First-principles data

PET-OMAD-S (machine-learned potential) predicts that Si (Ia-3) (+1% biaxial strain in the (001) plane) has an E(ε) − E(0) of 1.919 meV per atom and a mean in-plane normal stress in the tension-positive convention of 1.654 GPa.
PBEsol gives Zn₆S₅Se (P3m1) (biaxially strained by -3% in the (0001) plane) a mean atomic volume of 18.9 Å³/atom.